First-principles data

compound & space group & theory & width of the photon-energy range with hyperbolic dispersion [eV] & average interband dielectric loss factor ε″ over the 800–2500 nm band \\
\hline
SrPdBi & I4$_{1}$md & r2SCAN+rVV10 & 0.22 & 17 \\
SrIn & Cmcm & r²SCAN & 0.94 & 18 \\
Sc$_{2}$ZrIr & Cmcm & r²SCAN & 0.00 & 38 \\
Ag$_{2}$InBi$_{2}$ & P2$_{1}$/m & r2SCAN+rVV10 & 0.00 & 71 \\
Zr$_{6}$CoRh$_{2}$ & Amm2 & r²SCAN & 0.00 & 57 \\
PdTl$_{2}$ & I4/mcm & r²SCAN & 0.00 & 59 \\
Ca$_{5}$AgGa$_{2}$ & I4/mcm & r²SCAN & 0.00 & 34 \\
Sc$_{4}$BBr$_{3}$Cl$_{2}$ & C2/m & r²SCAN & 0.55 & 1.4 \\
CuAuTe$_{2}$ & C2/m & r2SCAN+rVV10 & 0.00 & 23 \\
BaPd$_{2}$Ga$_{3}$ & Cmcm & r²SCAN & 0.00 & 33 \\
Ac$_{2}$AuO$_{2}$ & I4/mmm & r²SCAN & 1.11 & 1.9 \\
CoNiZn$_{2}$ & Cmmm & r²SCAN & 0.00 & 31 \\
CaPdPtGe$_{2}$ & P4/nmm & r²SCAN & 0.00 & 41 \\
YPdAl & Pbcm & r²SCAN & 0.00 & 43 \\
La2PdZn2 & C2/m & r²SCAN & 0.00 & 49 \\
TaNb$_{4}$Pt & P2$_{1}$/m & r²SCAN & 0.00 & 69 \\
Mg$_{3}$Ni$_{4}$Ga$_{2}$ & C2/m & r²SCAN & 0.00 & 31 \\
ordered SrZn$_{2}$In$_{0.5}$Ga$_{1.5}$ & P$\bar{4}$m2 & r²SCAN & 0.00 & 22 \\
AuSn$_{2}$P & R$\bar{3}$m & r²SCAN & 0.00 & 61 \\
VCr2Ni9 & P4/mmm & r²SCAN & 0.00 & 57 \\
ScRh$_{5}$ & Cmmm & r²SCAN & 0.00 & 72 \\
CoNiPd$_{6}$ & P4/mmm & r²SCAN & 0.00 & 44 \\
mitrofanovite Pt3Te4 & R-3m & r2SCAN+rVV10 & 0.00 & 43 \\
PtGe$_{4}$ & P4/nbm & r²SCAN & 0.00 & 59 \\